1. As2Ga2In3P3 (R3m, No. 160): HSE06 hybrid DFT calculated band gap 0.8 eV
2. Cd3HgZn2Te5Se (Cm): HSEsol calculated band gap 1.2 eV
3. Se3Si2 (R-3m, No. 166), on the lattice of Ge2Se3: HSE06 hybrid DFT calculated band gap 0.0 eV
4. AuCsMgTe2 (Cmme, No. 67), -3% biaxial strain in the (010) plane: RS-DDH calculated band gap 3.2 eV
5. O2SSc2 (P-3m1, No. 164), -1.5% uniaxial strain along [0001]: QSGW calculated band gap 4.6 eV
6. Co4GeSi (Imma, No. 74), on the lattice of Pd4SiGe: DFT (PBEsol) calculated band gap 0.0 eV
7. F6IrNaTl2 (Fm-3m, No. 225), on the lattice of K2NaIrF6: DD-r2SCANH calculated band gap 5.6 eV
8. AlInP2 (R3m, No. 160), +2% biaxial strain in the (11-20) plane: HSE06 hybrid DFT calculated band gap 1.8 eV [measured: Al0.5In0.5P (alloy, F-43m): smallest direct gap = 2.61 eV (film, 6e+17 carriers per cm³, p-type cladding layer in laser structure, photoreflectance)]
9. AsBaF (Cmcm, No. 63), +1% biaxial strain in the (001) plane: rev-vdW-DF2 calculated band gap 0.0 eV
10. Hf2S6Ti (P-3m1, No. 164), +2% biaxial strain in the (0001) plane, other dimensions held: PBEsol+DMFT calculated band gap 0.7 eV
11. InO (I4/mmm, No. 139), at 2 GPa: HSE06 hybrid DFT calculated band gap 1.8 eV
12. I6IrLiRb2 (P-3m1, No. 164): HSE06 hybrid DFT calculated band gap 2.6 eV